First-principles data

We ran r²SCAN on Ag₂AuSn (I4̄m2) and found that its ħω_p is 6.18 eV, its root-mean-square Fermi velocity is 11.8 ×10⁵ m/s, its ρλ is 15.5 ×10⁻¹⁶ Ω m², its plasma frequency along the direction where it is lowest is 5.66 eV, its maximum plasma frequency is 6.43 eV and its resistivity–mean free path product along the best axis is 14.6 ×10⁻¹⁶ Ω m². We ran r²SCAN on SmNi2As2 (I4/mmm) and found that its ħω_p is 4.41 eV, its root-mean-square Fermi velocity is 5.95 ×10⁵ m/s, its ρλ is 15.4 ×10⁻¹⁶ Ω m², its plasma frequency along the direction where it is lowest is 4.15 eV, its maximum plasma frequency is 4.88 eV and its resistivity–mean free path product along the best axis is 12.5 ×10⁻¹⁶ Ω m². We ran r²SCAN on Sr₂GaSn (P2₁/m) and found that its ħω_p is 2.16 eV, its root-mean-square Fermi velocity is 3.58 ×10⁵ m/s, its ρλ is 39.9 ×10⁻¹⁶ Ω m², its plasma frequency along the direction where it is lowest is 1.16 eV, its maximum plasma frequency is 2.89 eV and its resistivity–mean free path product along the best axis is 23.7 ×10⁻¹⁶ Ω m². When LaMgIn₂ (Cmcm) is calculated with r²SCAN, the ħω_p is 3.42 eV, the root-mean-square Fermi velocity is 4.78 ×10⁵ m/s, the ρλ is 21.6 ×10⁻¹⁶ Ω m², the plasma frequency along the direction where it is lowest is 2.93 eV, the maximum plasma frequency is 3.83 eV and the resistivity–mean free path product along the best axis is 19.4 ×10⁻¹⁶ Ω m².